At the r²SCAN+rVV10 level, the reaction Cl* + H* → HCl(g) (recombinative desorption) at neighbouring atoms of two dimers in one row (Si-Cl and Si-H) on otherwise clean Si(001)-2×1 with its in-plane lattice constant strained by +1.5% (lateral cell area of 2.44 nm²) shows a change in the reaction energy on including ZPE, with the products fully separated of -0.08 eV.
At the r²SCAN+rVV10 level, the etch step F(g) → F (on its neighbour Si), with none of the surface's bonds parted (the first reaction of F• near the Ge-Si back bond of (*Si)2(*SiF)GeF) on Si₀.₅Ge₀.₅(100)-(2×1) surface, each dimer atom capped by one F (at a site where one Si atom starts bonded to Si at 2.35, Ge at 2.39, Ge at 2.40, Ge at 2.40 Å, 1.22 nm² cell) (remark: its electronic state is in doubt; one random arrangement of the alloy) shows a ΔZPE of reaction (separated reactants → product) of 0.05 eV.